Calculated properties

HSE06 gives rhombohedral In$_{3}$Ga$_{2}$F$_{9}$ in R-3c an electronic part of the relative permittivity (ε$_{el}$) of 3.03, an index of refraction (n) of 1.74, a birefringence magnitude of 0.040, a sub-bandgap reflectance of 0.073 and a high-frequency polarizability α$_{∞}$ of 22.2 Å³ per formula unit.